Computed values

According to GGA-PBEsol, the Cu2Zn3(100) surface (#43) (4.3 Å thick layer) (remark: doubtful) has a N(E) within ~0.2 eV of EF of 0.328 states/eV per atom. According to GGA-PBEsol, titanium replacing hafnium (Ti_{Hf}) (15-fold site) in Hf2Ni12P7 (#174) (on 1 of 4 sublattice sites) has a N(E) within ~0.4 eV of EF of 0.494 states/eV per atom. According to BEEF-vdW, WCo2Ni (#123) has a theoretical Eg of 0.0 eV. At the HSE level, the Co4GaSe8(001) surface (#216) (10.0 Å thick layer) shows a N(E) within ~0.2 eV of EF of 0.253 states/eV per atom.